DFT results

AgHF2 (P63/mmc) (+2.4% biaxial strain in the (0001) plane, other dimensions held) was studied in r2SCAN, where its electron effective mass equals 0.58 m_e. InB3N4 (Cm) was studied in PBEsol, where its electron effective mass equals 0.37 m_e. Within r2SCAN+rVV10, InSbS2 (R3m) (+0.75% biaxial strain in the (0001) plane) (remark: doubtful) is found to have an electron effective mass of 0.29 m_e. Within PBEsol, the potassium palladium mercury chloride K2PdHg2Cl8 (C2/m, no. 12) (biaxial ε_∥ = +1.5%, (100) plane) (remark: doubtful) is found to have an electron effective mass of 1.41 m_e. Within r2SCAN, ordered ZnSe0.5Te0.5 (P3m1, no. 156) is found to have an electron effective mass of 0.13 m_e. Within r2SCAN, Pb2Ti4O9F2 (C2/m, no. 12) (biaxial ε_∥ = +1%, (010) plane) is found to have an electron effective mass of 1.67 m_e. Within PBEsol, the rubidium manganese antimonide RbMnSb (P4/nmm, no. 129) (remark: doubtful) is found to have an electron effective mass of 1.50 m_e. SrGe2I6 (C2/m, no. 12) (biaxial ε_∥ = +1%, (001) plane) was studied in r2SCAN, where its electron effective mass equals 0.50 m_e. orthorhombic cadmium diphosphide (pressure: 2 GPa) was studied in TASK, where its electron effective mass equals 0.54 m_e. LuTiNO2 (Imma) was studied in r2SCAN, where its electron effective mass equals 0.67 m_e. Au2AsPO8 (P-4, no. 81) was studied in TM (remark: doubtful), where its electron effective mass equals 3.12 m_e. Y3Ta2N5O2 (I4/mmm, no. 139) was studied in PBEsol, where its electron effective mass equals 0.11 m_e. Al3As2Sb (P31m, no. 157) was studied in PBEsol, where its electron effective mass equals 0.12 m_e. Within PBEsol, In3Ga3P5As (P3m1, no. 156) is found to have an electron effective mass of 0.06 m_e. the thallium scandium fluoride TlScF6 (R-3, no. 148) was studied in r2SCAN, where its electron effective mass equals 0.88 m_e. CdMg2ZnTe4 (Pmm2) was studied in LDA, where its electron effective mass equals 0.12 m_e. ScAgS2O8 (C2/m, no. 12) was studied in r2SCAN (remark: doubtful), where its electron effective mass equals 2.36 m_e. the rubidium sodium tantalum oxide Rb2NaTa3O9 (P-3m1, no. 164) was studied in r2SCAN, where its electron effective mass equals 0.40 m_e. Within r2SCAN, Ba2Sr4N3H3 (C2/m, no. 12) ((010)-plane biaxial strain: +1.5%, cell clamped out of plane) is found to have an electron effective mass of 0.61 m_e. Within HLE17, ordered BiIn0.5Ga0.5CO (P3m1, no. 156) (remark: doubtful) is found to have an electron effective mass of 0.23 m_e. Within TASK, ordered In0.1Ga0.1Al0.8As0.4P0.6 (Pm, no. 6) (biaxial ε_∥ = -1.5%, (001) plane) (remark: doubtful) is found to have an electron effective mass of 0.33 m_e. akimotoite (magnesium metasilicate) (R-3, no. 148) was studied in r2SCAN, where its electron effective mass equals 0.40 m_e. Within BEEF-vdW, ordered Al0.25Ga0.75Te0.25Se0.25S0.5 (P1, no. 1) (P1 atomic arrangement with 50% mixed pairs) (remark: doubtful) is found to have an electron effective mass of 0.24 m_e. the barium lanthanum tantalum oxide Ba2LaTaO6 (R-3, no. 148) ((11-20)-plane biaxial strain: -1.5%, cell clamped out of plane) was studied in r2SCAN (remark: doubtful: the cells may differ in a second way, such as a distortion that only some of them made, so their differences needn't come from the stated change), where its electron effective mass equals 0.76 m_e. Within PBEsol, ordered Sr2CaSn0.5Ge0.5Se4 (C2/m, no. 12) (remark: doubtful) is found to have an electron effective mass of 0.28 m_e. AuAsSe4 (C2/c) was studied in PBEsol, where its electron effective mass equals 0.53 m_e. Within TPSS, Mg3SSe2 (Immm) (remark: doubtful) is found to have an electron effective mass of 0.31 m_e. C11H7N (P2_1, no. 4) (biaxial ε_∥ = +2.25%, (001) plane) was studied in r2SCAN+D3(BJ), where its electron effective mass equals 3.32 m_e. Within LDA, C10H14O4Pt (P-1, no. 2) (pressure: 1.5 GPa) is found to have an electron effective mass of 2.14 m_e. Within r2SCAN+rVV10+SOC, the barium aluminum gallium oxide BaAl2Ga2O7 (P6_3/m, no. 176) is found to have an electron effective mass of 0.39 m_e. Experiment gives unstrained SiC (4H, P63mc) an electron mass of 0.36 m_e (300 K). Within PBEsol, 4H-SiC (P63mc) (+1.5% shear strain between [1-100] and [11-20]) is found to have an electron effective mass of 0.35 m_e. CdAl2O4 (cadmium aluminate) (P2_1/m, no. 11) was studied in PBEsol, where its electron effective mass equals 0.34 m_e.